When a freestanding sheet of Sb2SSeTe (R3m, rhombohedral) (layer count 2) is calculated with HSE06 (remark: doubtful), the ionization potential is 6.13 eV. When the (11-20) surface of CuPt-ordered GaAlAs2 (R3m) (8.1 Å film) is calculated with HSE06, the electron affinity is 3.82 eV. When TiSc2SiO7 (Cm, monoclinic) is calculated with PBEsol, the static permittivity is 12.2. When gamma′-Co3Ta(1 1 1) surface (10.4 Å slab) is calculated with PBE, the density of states within about 0.2 eV of the Fermi level is 1.358 states/eV per atom. When Pt2Si3(0001) surface (P63/mmc, hexagonal) (18.0 Å slab) is calculated with PW91, the work function is 4.32 eV. We ran PBE on GeSb (P63/mmc) and found that its computed band gap is 0.00 eV. We ran PBE on the C_{N} defect (next to 3 Si) in ordered Ge1.5Si1.5N4 (P-6, hexagonal) (6.25% C doping) and found that its lattice constant a is 7.956 Å, its lattice constant c is 3.013 Å, its mean distance from the doped site to its 3 nearest neighbours is 1.834 Å and its change in volume per atom is 1.531 %. When CuW(0 1 0) surface (Cmme, orthorhombic) (8.2 Å slab) is calculated with LDA, the mean distance to the nearest neighbour is 2.511 Å, the distance between the film's outermost nuclei is 6.248 Å and the shortest distance between two atoms is 2.431 Å. When ZnO(1 1 0) surface (F-43m, cubic) (6.4 Å slab) is calculated with r²SCAN, the computed band gap is 1.71 eV. In experiments on bulk ZnO (zinc blende, F-43m), the band gap is 3.27 eV. We ran LDA on TiSi(1 0 0) surface (Cmmm, orthorhombic) (9.1 Å slab) (remark: doubtful: it includes the strain energy of another functional's geometry) and found that its surface energy is 2.04 J/m². We ran PBEsol on ordered In0.75Ga0.25P (P-43m, cubic) and found that its density is 4.668 g/cm³, its mean distance to the nearest neighbour is 2.442 Å, its lattice constant a is 5.763 Å, its mean distance from In to its 4 nearest neighbours is 2.534 Å and its mean distance from Ga to its 4 nearest neighbours is 2.387 Å. When a neutral Sc-on-Cd antisite in CdSc2O4 (Fd-3m) (28-atom cell) is calculated with r²SCAN (remark: doubtful), the net spin moment of the cell is 0.182 μB and the largest spin moment on one atom is 0.026 μB.